Computed values

| Crystal | Symmetry | Functional | Result |
|---|---|---|---|
| La2NiCoO6 | P21/c | r2SCAN+U | average Bader charge of La 2.16 e; average Bader charge of Ni 1.37 e; average Bader charge of Co 1.64 e; average Bader charge of O -1.22 e |
| BiMnIn2Se6 | C2/c | r2SCAN+rVV10 | average Bader charge of Bi 1.18 e; average Bader charge of Mn 1.21 e; average Bader charge of In 1.13 e; average Bader charge of Se -0.78 e |